Computed values

According to DFT-PBEsol, the (11-20) surface plane of Cd₂STe (space group R3m) (4.4 Å film) has an ionization potential (IP) of 5.7 eV.
At the DFT-PBEsol level, the (110) surface of Li2PdGa (space group F-43m) (6.4 Å film) shows a near-Fermi-level density of states (DOS, window half-width ≈ 0.2 eV) of 0.501 states/eV per atom.
At the DFT-PBEsol level, Pb substituting for Sc (site 2 of 2) in Sc2GaAlN4 (space group I-4) (10% Pb) shows a lattice parameter a of 4.715 Å, a length of lattice vector c of 9.143 Å, an average distance from the dopant site to its 4 nearest neighbors of 2.308 Å and a change in average atomic volume of 1.526 %.
At the DFT (r2SCAN) level, the (010) surface plane of β-silver(I) telluride (4.4 Å film) shows an ionization potential (IP) of 4.4 eV.